Calculated properties

## methylated amorphous SiO₂ with 2.8 × 10¹⁴ Si-CH₃/cm² and 1.4 × 10¹⁴ OH/cm² (SiOCH model), hexafluoroacetylacetone (enol) adsorbed, 10 Pa gas pressure, 1.45 nm² cell
transition-state theory on rev-vdW-DF2//r²SCAN+rVV10 results
remark: not checked against measurements; one patch of a glass that a learned potential made; the slab may have a lower form
common logarithm of the fraction of sites occupied by the intact molecule at equilibrium at 250 °C, disregarding reactions: -8.0

## the gas-phase dissociation Ta(NtBu)(NEt2)3 → Ta(NEt2)3 + NtBu
PBE0-D3(BJ)//ωB97X-D3(BJ) results
remark: not checked against measurements
0 K bond dissociation energy: 6.22 eV

## chlorine at the Σ9 (114)[11̄0] symmetric tilt grain boundary in fcc rhodium, substitutional at a Rh site 1.9 Å from the GB plane, one solute per 1.23 nm²
r²SCAN results
remark: this method missed its lab check
segregation energy relative to a substitutional site in bulk Rh (negative = favorable segregation): -0.73 eV

## SiO₂ glass with six Si atoms per OH group (represented by Si₃₆O₇₅H₆), reaction Si-O + NH3 → Si-NH2 + H-O of one molecule with one Si-O bond, scission of a representative 1.62 Å bond, with 4 O around the attacked silicon and 2 Si subtending 137° at the leaving oxygen
PBE0-D3(BJ) on r²SCAN+rVV10 geometries results
remark: the glass is a bond-switching model
theoretical gamma-point energy gap of the simulation cell before exposure to the molecule: 8.32 eV
theoretical Γ-point band gap of the supercell in the pre-reaction complex: 6.68 eV
theoretical transition-state band gap at Γ: 6.83 eV
theoretical Γ-point band gap of the product supercell: 7.23 eV

## adsorbed CH₂CHCHCO on Ru(0001)
RPBE//rev-vdW-DF2 results
remark: the same calculation in rev-vdW-DF2 missed its lab check on binding energies
harmonic free energy of adsorption at 10 Pa and 200 °C: -0.29 eV
harmonic free energy of adsorption at 10 Pa and 300 °C: 0.02 eV
harmonic free energy of adsorption at 10 Pa and 400 °C: 0.32 eV

## ordered PtCd₀.₅Zn₀.₅ (P4/mmm), crystal structure from r2SCAN
r²SCAN results
Fermi velocity averaged over the Fermi surface: 12.2 ×10⁵ m/s

## clean (001) face of TiSi₂ in the C54 structure, O atom (bonded to 2 Si and Ti of the surface) of reacted O3 (split into 3 × O (on Si and Ti)), surface concentration Γ = 0.64 nm⁻²
RPBE ΔSCF on r²SCAN+rVV10 geometries results
remark: its lab check passed, but had no case like this; the thin slab distorts; the surface is metastable, as it has a lower form; other products may be lower
O 1s core-level binding energy relative to E_F (calibrated against one experimental peak): 531.56 eV

## ZnO (P63mc), Ga on Zn's site at the prismatic stacking fault on (11-20), with a shift of 1/2[1-101], charge +1
r²SCAN results
Bader charge of Ga at the site nearest the fault plane: 1.90 e
nearest-neighbour distance of Ga at the site closest to the fault plane: 1.847 Å
Q_Bader(Ga), far from the fault: 1.91 e
d_NN(Ga) far from the fault: 1.866 Å